[r2SCAN] TaPd7 [C2/m], Au substituting for Pd (next to 8 Pd and 4 Ta), 1 in 28: DOS within ~0.4 eV of EF = 0.500 states/eV per atom
[PBEsol] Ni2Pt4Ti5Zr [Pm]: DOS within ~0.4 eV of EF = 0.814 states/eV per atom
[PBEsol] ZrHf2CN2 [C2/m], O at the N position, 1 in 10: DOS within ~0.4 eV of EF = 0.266 states/eV per atom
[PBEsol] Lu5ScIn2O [I4mm]: DOS within ~0.4 eV of EF = 0.864 states/eV per atom, energy of mixing ΔE_mix (reference states: Sc6In2O and Lu6In2O, both in space group Fm-3m) = 5.891 meV per atom
[LDA] Sr2PdSn3 [Fmmm], Pt substituting for Pd, 1 in 4: DOS within ~0.4 eV of EF = 0.433 states/eV per atom
[PBEsol+SOC] NpSi2 [C2/c]: DOS within ~0.4 eV of EF = 1.601 states/eV per atom, largest local spin magnetic moment μ_spin = 2.945 μ_B, maximum absolute local orbital moment = 2.646 μ_B
[r2SCAN+D3(BJ)] TiNb2HfO8 [Pm], neutral Nb vacancy (site 2 of 2), 24-atom cell: DOS within ~0.4 eV of EF = 0.597 states/eV per atom
[SOGGA] WMo4N5 [P-6m2], neutral N vacancy (site 2 of 3), 40-atom cell: DOS within ~0.4 eV of EF = 0.514 states/eV per atom
[PBEsol] Al5W [P6322], Ge at the Al position (site 1 of 3), 1 in 40: DOS within ~0.4 eV of EF = 0.203 states/eV per atom
[PBEsol] BiTi7 [I4/mmm], neutral Ti on the Bi site, 32-atom cell: DOS within ~0.4 eV of EF = 1.393 states/eV per atom
[PBEsol] Nb2TiVO8 [Imm2], F substituting for O (site 1 of 4), 1 in 24: DOS within ~0.4 eV of EF = 0.479 states/eV per atom, spin polarization P close to the Fermi level = 34.94 %, net spin magnetisation per cell = 9.112 μ_B, largest local spin magnetic moment μ_spin = 1.565 μ_B
[r2SCAN+rVV10] Ru2LaMgGe2 [P4mm], Ag at the Ru position, 1 in 8: DOS within ~0.4 eV of EF = 0.461 states/eV per atom
[r2SCAN] CoFe3 [P4/nmm], neutral Fe vacancy (site 2 of 3), 32-atom cell: DOS within ~0.4 eV of EF = 0.484 states/eV per atom, spin polarization P close to the Fermi level = -47.35 %, net spin magnetisation per cell = 76.81 μ_B, largest local spin magnetic moment μ_spin = 3.005 μ_B
[PBEsol] GaY8Sb3Te4 [R-3m]: DOS within ~0.4 eV of EF = 0.319 states/eV per atom
[HISS] Sc2Pt2In [P4/mbm], neutral In-on-Sc antisite, 30-atom cell: DOS within ~0.4 eV of EF = 0.435 states/eV per atom
[vdW-DF3-opt1] AuIr3Ca2Ge4 [P-4m2], neutral Au vacancy, 40-atom cell: DOS within ~0.4 eV of EF = 0.522 states/eV per atom
[PBEsol] Ni9RhFe2 [P4/mmm]: DOS within ~0.4 eV of EF = 1.116 states/eV per atom, spin polarization P close to the Fermi level = -48.98 %, largest local spin magnetic moment μ_spin = 2.882 μ_B
[BEEF-vdW] Mo3V8Ti [P3m1], Nb at the vanadium position (site 1 of 4), 1 in 24: DOS within ~0.4 eV of EF = 0.871 states/eV per atom
[BLYP] MoV2B6 [P6/mmm], Mn at the vanadium position, 1 in 6: DOS within ~0.4 eV of EF = 0.439 states/eV per atom, spin polarization P close to the Fermi level = 2.83 %, net spin magnetisation per cell = 2.257 μ_B, largest local spin magnetic moment μ_spin = 2.142 μ_B
[r2SCAN] MgCuMn3O8 [C2/m], Bi substituting for Mn (site 1 of 2), 1 in 6: DOS within ~0.4 eV of EF = 0.211 states/eV per atom, spin polarization P close to the Fermi level = 34.07 %, net spin magnetisation per cell = 16.02 μ_B, largest local spin magnetic moment μ_spin = 2.802 μ_B
[HSE06] CuRh5Sc2B2 [P4/mbm]: DOS within ~0.4 eV of EF = 0.318 states/eV per atom
[LDA] TaMoC2 [P2]: DOS within ~0.4 eV of EF = 0.592 states/eV per atom
[HSE06] Y4O [Pm-3m], F substituting for O, 1 in 8: DOS within ~0.4 eV of EF = 1.037 states/eV per atom
[r2SCAN+D4] Al6Ga12ON14As3 [P31m]: DOS within ~0.4 eV of EF = 0.136 states/eV per atom